With r2SCAN+U, we obtain for RbCaTiF6 (Imma) a mean Bader charge (Rb) of 0.93 e, a mean Bader charge (Ca) of 1.70 e, a mean Bader charge (Ti) of 2.19 e and a mean Bader charge (F) of -0.80 e.
With r2SCAN, we obtain for Sc2HfCu4Ge4 (Immm) a volume of 16 Å³ per atom.
Calculations on Y2Ni2Cu (C2/c) with r2SCAN yield an elastic constant (C46) of 7.0 GPa.
Calculations on C10H22N4S2 (P21/c) with r2SCAN+rVV10 yield a nearest neighbours (H–N) of 1.06 Å, a nearest neighbours (C–H) of 1.09 Å, a nearest neighbours (C–N) of 1.18 Å and a nearest neighbours (C–S) of 1.62 Å.